At the r2SCAN+rVV10 level, a 4-atom Au cluster on bare Si(100), with buckled dimers (p(2×2)) (lowest heaped or upright form) (remark: may include a change of the surface itself) shows a shortest Au-Au distance in the cluster of 2.64 Å, a d_min to surface Si of 2.29 Å, a Hirshfeld net spin population N↑ − N↓ of the cluster of 0.0 μ_B and a cluster–substrate binding energy excluding the relaxation of the detached cluster (positive = bound) of 8.73 eV. At the r2SCAN+rVV10 level, a cluster of 6 gold atoms on a bare (10-10)-oriented wurtzite ZnO substrate (lowest in energy among the heaped or upright isomers) shows a shortest Au-Au distance in the cluster of 2.60 Å, a d_min to surface O of 2.25 Å, a Σq_Bader over the cluster atoms of -0.06 e, a Hirshfeld net spin population N↑ − N↓ of the cluster of 0.0 μ_B and a cluster–substrate binding energy excluding the relaxation of the detached cluster (positive = bound) of 4.53 eV. According to r2SCAN+rVV10, Ir(111)-supported Au2 cluster (most stable horizontal arrangement) has a shortest Au-Au distance in the cluster of 2.78 Å, a d_min to surface Ir of 2.68 Å, a Σq_Bader over the cluster atoms of -0.15 e, a Hirshfeld net spin population N↑ − N↓ of the cluster of 0.0 μ_B and a cluster–substrate binding energy excluding the relaxation of the detached cluster (positive = bound) of 4.97 eV. At the r2SCAN+rVV10 level, Cu(111)-supported Au2 cluster (lowest in energy among the heaped or upright isomers) shows a shortest Au-Au distance in the cluster of 2.52 Å, a d_min to surface Cu of 2.50 Å, a Σq_Bader over the cluster atoms of -0.41 e, a Hirshfeld net spin population N↑ − N↓ of the cluster of 0.0 μ_B and a cluster–substrate binding energy excluding the relaxation of the detached cluster (positive = bound) of 2.85 eV. At the r2SCAN+rVV10 level, a 5-atom Au cluster on bare β-Si3N4(0001) (lowest flat-lying form) (remark: the surface is metastable, as it has a lower form; the flat form isn't level) shows a shortest Au-Au distance in the cluster of 2.57 Å, a d_min to surface N of 2.09 Å, a Σq_Bader over the cluster atoms of -0.83 e, a Hirshfeld net spin population N↑ − N↓ of the cluster of 0.5 μ_B and a cluster–substrate binding energy excluding the relaxation of the detached cluster (positive = bound) of 8.81 eV. At the GGA-PBEsol level, Au_3/θ-TaN(0001):NH (1 ML, on the next N sites) (most stable horizontal arrangement) (remark: an idealized termination) shows a shortest Au-Au distance in the cluster of 2.53 Å, a d_min to surface H of 2.25 Å, a Σq_Bader over the cluster atoms of -0.65 e, a Hirshfeld net spin population N↑ − N↓ of the cluster of 0.0 μ_B and a cluster–substrate binding energy excluding the relaxation of the detached cluster (positive = bound) of 2.28 eV. At the r2SCAN+rVV10 level, Ta(110)-supported Au6 cluster (most stable horizontal arrangement) shows a shortest Au-Au distance in the cluster of 2.84 Å, a d_min to surface Ta of 2.68 Å, a Σq_Bader over the cluster atoms of -4.00 e, a Hirshfeld net spin population N↑ − N↓ of the cluster of 0.0 μ_B and a cluster–substrate binding energy excluding the relaxation of the detached cluster (positive = bound) of 21.05 eV. According to r2SCAN+rVV10, the Au_5 cluster on Ru(0001) with a 1/4 ML (2×2) O overlayer in hcp hollow sites (lowest in energy among the heaped or upright isomers) (remark: the slab's magnetism may be an artefact) has a shortest Au-Au distance in the cluster of 2.69 Å, a d_min to surface Ru of 2.67 Å, a Σq_Bader over the cluster atoms of -0.53 e, a Hirshfeld net spin population N↑ − N↓ of the cluster of 0.0 μ_B and a cluster–substrate binding energy excluding the relaxation of the detached cluster (positive = bound) of 8.86 eV. At the r2SCAN+rVV10 level, a 3-atom Au cluster on bare NiSi(010), in the setting Pnma, whose b is the shortest axis (best structure found, including reacted configurations) (remark: may include a change of the surface itself; it reacts with the surface, and a lower structure may well be missing; the thin slab distorts; the surface is metastable, as it has a lower form) shows a shortest Au-Au distance in the cluster of 2.79 Å, a d_min to surface Si of 2.38 Å, a Σq_Bader over the cluster atoms of -1.86 e, a Hirshfeld net spin population N↑ − N↓ of the cluster of 0.0 μ_B and a cluster–substrate binding energy excluding the relaxation of the detached cluster (positive = bound) of 9.72 eV. According to r2SCAN+rVV10, Au_6 cluster on the clean W-terminated WC(0001) surface (lowest in energy among the heaped or upright isomers) has a shortest Au-Au distance in the cluster of 2.67 Å, a d_min to surface W of 2.66 Å, a Σq_Bader over the cluster atoms of -2.59 e, a Hirshfeld net spin population N↑ − N↓ of the cluster of 0.0 μ_B and a cluster–substrate binding energy excluding the relaxation of the detached cluster (positive = bound) of 14.18 eV. At the r2SCAN+rVV10 level, Mo(110)-supported Au3 cluster (lowest in energy among the heaped or upright isomers) shows a shortest Au-Au distance in the cluster of 2.63 Å, a d_min to surface Mo of 2.68 Å, a Σq_Bader over the cluster atoms of -1.23 e, a Hirshfeld net spin population N↑ − N↓ of the cluster of 0.0 μ_B and a cluster–substrate binding energy excluding the relaxation of the detached cluster (positive = bound) of 7.41 eV. According to r2SCAN+rVV10, Au_5/GaAs(110) (clean surface) (lowest in energy among the heaped or upright isomers) has a shortest Au-Au distance in the cluster of 2.61 Å, a d_min to surface As of 2.38 Å, a Σq_Bader over the cluster atoms of -0.81 e, a Hirshfeld net spin population N↑ − N↓ of the cluster of 0.5 μ_B and a cluster–substrate binding energy excluding the relaxation of the detached cluster (positive = bound) of 6.61 eV. According to r2SCAN+rVV10, a 5-atom Au cluster on hydroxylated α-Al2O3(0001), with 15.3 bridging OH per nm² (lowest flat-lying form) (remark: the flat form isn't level) has a shortest Au-Au distance in the cluster of 2.60 Å, a d_min to surface O of 2.25 Å, a Σq_Bader over the cluster atoms of -0.06 e, a Hirshfeld net spin population N↑ − N↓ of the cluster of 0.9 μ_B and a cluster–substrate binding energy excluding the relaxation of the detached cluster (positive = bound) of 1.63 eV. At the r2SCAN+rVV10 level, Ag(111)-supported Au4 cluster (lowest in energy among the heaped or upright isomers) shows a shortest Au-Au distance in the cluster of 2.69 Å, a d_min to surface Ag of 2.71 Å, a Σq_Bader over the cluster atoms of -0.70 e, a Hirshfeld net spin population N↑ − N↓ of the cluster of 0.0 μ_B and a cluster–substrate binding energy excluding the relaxation of the detached cluster (positive = bound) of 7.15 eV. According to r2SCAN+rVV10, a 6-atom Au cluster on Al(111) (lowest flat-lying form) has a shortest Au-Au distance in the cluster of 2.82 Å, a d_min to surface Al of 2.49 Å, a Hirshfeld net spin population N↑ − N↓ of the cluster of 0.0 μ_B and a cluster–substrate binding energy excluding the relaxation of the detached cluster (positive = bound) of 11.62 eV. At the r2SCAN+rVV10 level, Au_5/TiC(100) (clean surface) (lowest in energy among the heaped or upright isomers) shows a shortest Au-Au distance in the cluster of 2.62 Å, a d_min to surface C of 2.07 Å, a Σq_Bader over the cluster atoms of -0.56 e, a Hirshfeld net spin population N↑ − N↓ of the cluster of 0.0 μ_B and a cluster–substrate binding energy excluding the relaxation of the detached cluster (positive = bound) of 6.77 eV.